DFT results

r2SCAN+rVV10 predicts that YSiTe₃ (P3̄1m, no. 162) has a phonon cutoff frequency of 507 cm^-1, an average phonon frequency of 152 cm^-1, a Debye temperature θD from the average phonon frequency of 292 K, a largest frequency gap in the phonon band structure of 140 cm^-1, a zero-point energy of 28.3 meV/atom and a specific heat at constant volume at 298 K of 0.234 kJ/(kg K).
r2SCAN+rVV10 predicts that Ba₃Si₂As₄ (C2/c, no. 15) has a phonon cutoff frequency of 448 cm^-1, an average phonon frequency of 159 cm^-1, a Debye temperature θD from the average phonon frequency of 305 K, a largest frequency gap in the phonon band structure of 63 cm^-1, a zero-point energy of 29.6 meV/atom and a specific heat at constant volume at 298 K of 0.274 kJ/(kg K).
r²SCAN predicts that YAlGeO₅ (Pbam, no. 55) has a phonon cutoff frequency of 885 cm^-1, an average phonon frequency of 426 cm^-1, a Debye temperature θD from the average phonon frequency of 817 K, a largest frequency gap in the phonon band structure of 0 cm^-1, a zero-point energy of 79.2 meV/atom and a specific heat at constant volume at 298 K of 0.521 kJ/(kg K).
r2SCAN+U predicts that BaCoRhO6 (P1) (remark: may be too low, without LO-TO splitting) has a phonon cutoff frequency of 681 cm^-1.